{"formula": "NiGeTe", "sg": "P213", "xc": "r2SCAN meta-GGA", "bulk elastic modulus [GPa]": 98}
{"formula": "tetragonal Ca₃LaCu₃O₆Cl₂", "sg": "I4mm", "xc": "r²SCAN+rVV10", "bulk elastic modulus [GPa]": 100}
{"formula": "Mn5Co3B32", "sg": "P2/m", "xc": "r2SCAN meta-GGA", "bulk elastic modulus [GPa]": 274}
{"formula": "monoclinic Ag₃Ga₂Te₅", "sg": "C2", "xc": "r2SCAN meta-GGA", "bulk elastic modulus [GPa]": 46}
{"formula": "monoclinic NaV₂O₅", "sg": "P2₁/m", "xc": "DFT (PBEsol)", "bulk elastic modulus [GPa]": 38}
{"formula": "triclinic Zn₂₃Be₂S₂₄", "sg": "P1", "xc": "r2SCAN meta-GGA", "bulk elastic modulus [GPa]": 76}
{"formula": "orthorhombic Ga₄Sb₂O₉", "sg": "Pbam", "xc": "r2SCAN meta-GGA", "bulk elastic modulus [GPa]": 108}
{"formula": "triclinic Ca₅YWO₇F₅", "sg": "P1", "xc": "r²SCAN+rVV10", "bulk elastic modulus [GPa]": 110}
{"formula": "orthorhombic MgGa₂GeP₄", "sg": "Pmn2₁", "xc": "r2SCAN meta-GGA", "bulk elastic modulus [GPa]": 79}
{"formula": "LaPrNi8Ru2", "sg": "Pmma", "xc": "r2SCAN meta-GGA", "bulk elastic modulus [GPa]": 141}
{"formula": "rhombohedral Bi₄Te₃Se₃", "sg": "R3m", "xc": "r²SCAN+rVV10", "bulk elastic modulus [GPa]": 31}
{"formula": "monoclinic Y₈Bi₅Sn₃Te₂₄", "sg": "Cm", "xc": "r²SCAN+rVV10", "bulk elastic modulus [GPa]": 29}
{"formula": "tetragonal Y₉Rh₄Pd₂₃", "sg": "P4/mmm", "xc": "r2SCAN meta-GGA", "bulk elastic modulus [GPa]": 142}
{"formula": "triclinic MnTi₃O₇", "sg": "P1̄", "xc": "r2SCAN meta-GGA", "bulk elastic modulus [GPa]": 179}
{"formula": "trigonal Ir₅Al₄Si₂", "sg": "P3̄m1", "xc": "r2SCAN meta-GGA", "bulk elastic modulus [GPa]": 233}
{"formula": "Tm2Hf2O7", "sg": "Ama2", "xc": "r2SCAN meta-GGA", "bulk elastic modulus [GPa]": 171}
{"formula": "BiRuSe", "sg": "P21/c", "xc": "r2SCAN meta-GGA", "bulk elastic modulus [GPa]": 118}
{"formula": "trigonal Mg₂Ni₂Ta₂O₉", "sg": "P3̄c1", "xc": "r²SCAN+U", "bulk elastic modulus [GPa]": 175}
{"formula": "rhombohedral Ge₂Te₅", "sg": "R3̄m", "xc": "r²SCAN+rVV10", "bulk elastic modulus [GPa]": 55}
{"formula": "NaAg3Ge2O6", "sg": "P6322", "xc": "r2SCAN meta-GGA", "bulk elastic modulus [GPa]": 142}
{"formula": "LaY5W4Sb2O24", "sg": "P2", "xc": "r2SCAN meta-GGA", "bulk elastic modulus [GPa]": 122}
{"formula": "Rb2NaCeF6", "sg": "Fm-3m", "xc": "r²SCAN+U", "bulk elastic modulus [GPa]": 38}
{"formula": "monoclinic Sr(HS₂)(SH)", "sg": "P2₁", "xc": "r²SCAN+rVV10", "bulk elastic modulus [GPa]": 32}
{"formula": "tetragonal SrMgSbCl", "sg": "P4/nmm", "xc": "r²SCAN+rVV10", "bulk elastic modulus [GPa]": 37}